Calculated properties

revPBE predicts that Fe2IrPd (P4/mmm, tetragonal) (under biaxial strain of -1.6% in the (001) plane) (remark: doubtful: the average over energy may be far from the value at the Fermi level itself, and can even change the other way) has a D(E) averaged from about 0.4 eV below to about 0.4 eV above EF of 0.780 states/eV per atom.

LDA predicts that Ta4SnSe10 (R3m, rhombohedral) (under biaxial strain of +2.4% in the (0001) plane) (remark: doubtful) has a D(E) averaged from about 0.4 eV below to about 0.4 eV above EF of 0.645 states/eV per atom.

PBE gives Be12Ta (I4/mmm) (+4.5% biaxial strain in the (100) plane) a D(E) averaged from about 0.4 eV below to about 0.4 eV above EF of 0.191 states/eV per atom.

RPBE gives ZrNb2V3N6 (P3m1, trigonal) (+2% uniaxial deformation along [0001], cell otherwise fixed) a D(E) averaged from about 0.4 eV below to about 0.4 eV above EF of 0.422 states/eV per atom, an energy relative to the unstrained structure of 7.036 meV per atom and an axial stress under uniaxial loading (tensile positive) of 11.31 GPa.

r2SCAN+rVV10 predicts that Zr3Ti2Si3 (P63/mcm) has a D(E) averaged from about 0.4 eV below to about 0.4 eV above EF of 0.538 states/eV per atom.

LDA predicts that MnZnTiO4 (Imma, orthorhombic) (uniaxial strain ∥ [001]: +0.75%) has a D(E) averaged from about 0.4 eV below to about 0.4 eV above EF of 0.313 states/eV per atom, a DOS spin polarization near EF of 43.28 % and a maximum atom-resolved spin moment of 4.459 Bohr magnetons.

WC gives Ta4Nb4As3P5 (Pm, monoclinic) a D(E) averaged from about 0.4 eV below to about 0.4 eV above EF of 0.237 states/eV per atom.

PBE predicts that Ta10Ge3Si3 (Fmm2, orthorhombic) (uniaxial strain ∥ [001]: +1%) has a D(E) averaged from about 0.4 eV below to about 0.4 eV above EF of 0.506 states/eV per atom, an energy relative to the unstrained structure of 1.503 meV per atom and an axial stress under uniaxial loading (tensile positive) of 3.050 GPa.

PBE gives TaMoB4 (P-6m2, hexagonal) a D(E) averaged from about 0.4 eV below to about 0.4 eV above EF of 0.251 states/eV per atom.

r2SCAN gives MoWN2 (P3m1, trigonal) (under biaxial strain of +1% in the (10-10) plane) a D(E) averaged from about 0.4 eV below to about 0.4 eV above EF of 0.456 states/eV per atom.

MS2 gives Lu4PdGe8 (Pmm2, orthorhombic) (at 5 GPa) a D(E) averaged from about 0.4 eV below to about 0.4 eV above EF of 0.331 states/eV per atom.

PBEsol gives Hf2Ti5N7 (C2/m, monoclinic) (C2/m site ordering, fraction of unlike pairs = 48%) a D(E) averaged from about 0.4 eV below to about 0.4 eV above EF of 0.411 states/eV per atom and a configurational energy relative to the ordered C2/m structure containing 52% unlike pairs of -1.368 meV per atom.